Q: What does r2SCAN+rVV10 give for the etch step (*N)SiF3 + HF(g) + HF(g) → *NH + HF(g) + SiF4(g) (HF breaking the last Si-N back bond, with a second HF as the proton's relay; once the site has reacted with 2 HF) on (0001)-oriented β-Si$_{3}$N$_{4}$ covered by OH and NH species at respective areal densities of 6.0 and 6.0 per nm² (cell area 1.50 nm²) (remark: the product has a lower form; the surface is metastable, as it has a lower form)?
A: The length of the newly formed N–H bond in the product is 1.01 Å.